First-principles data

formula & symmetry & case & functional & remark & theoretical widest gap in the density of states around EF [eV] & net spin magnetic moment per cell [Bohr magnetons] & maximum local spin moment [Bohr magnetons] \\
\hline
potassium manganese sulfide (K2Mn3S4) & P2/c & neutral V_{K} (site 2 of 2), 36 atoms/cell & HSE06 & not the ground state & 2.172 & 59 & 4.441 \\